DFT results

Task: estimate the harmonic transition-state theory on optB88-vdW//rev-vdW-DF2 result for the reaction Mo((CH3)3CN)(N(CH3)2)* → Mo(N(CH3)2)* + (CH3)3CN* on Si-terminated tetragonal MoSi2(112) (remark: the same calculation in rev-vdW-DF2 missed its lab check on barriers; an earlier saddle may be higher; the saddle is mainly another motion than the bond's breaking).
Answer: decadic logarithm of the forward rate coefficient in s⁻¹ at 200 °C -2.0, decadic logarithm of the forward rate coefficient in s⁻¹ at 300 °C 0.5, decadic logarithm of the forward rate coefficient in s⁻¹ at 400 °C 2.3 and log10 kb (s⁻¹ per site, unit coverages) at 300 °C 1.9

Task: estimate the harmonic transition-state theory on rev-vdW-DF2 result for the MoO2(CH3)Br + H → MoO2Br + CH4 reaction with all species adsorbed on Mo(321) (remark: this method missed its lab check on barriers; only an estimate, as no saddle converged).
Answer: log10(kf/s⁻¹) at 200 °C, per site at unit coverages -1.0, log10(kf/s⁻¹) at 300 °C, per site at unit coverages 1.5, log10(kf/s⁻¹) at 400 °C, per site at unit coverages 3.2 and log10 kb (s⁻¹ per site, unit coverages) at 300 °C 2.4

Q: What does harmonic transition-state theory on RPBE//rev-vdW-DF2 give for the reaction Rh(EtCp)* + O* → Rh(cyclo[C(CHCH3)CHCHCHCH])* + OH* on Rh(211)?
A: The log10(kf/s⁻¹) at 200 °C, per site at unit coverages is 3.7, the log10(kf/s⁻¹) at 300 °C, per site at unit coverages is 5.4, the log10(kf/s⁻¹) at 400 °C, per site at unit coverages is 6.6 and the log10 kb (s⁻¹ per site, unit coverages) at 300 °C is 3.1.

Task: estimate the harmonic transition-state theory on optB88-vdW//rev-vdW-DF2 result for the CHCHCHCO + O → CCHCHCO + OH reaction with all species adsorbed on Ru(0001) (remark: the same calculation in rev-vdW-DF2 missed its lab check on barriers).
Answer: log10(kf/s⁻¹) at 200 °C, per site at unit coverages -1.8, log10(kf/s⁻¹) at 300 °C, per site at unit coverages 0.9, log10(kf/s⁻¹) at 400 °C, per site at unit coverages 2.7 and log10 kb (s⁻¹ per site, unit coverages) at 300 °C 3.6